First-principles data

The (101) surface of Ta3WRu2 (P4/mmm) (6.0 Å film) was studied in hybrid DFT (HSE06), where its work function equals 4.31 eV.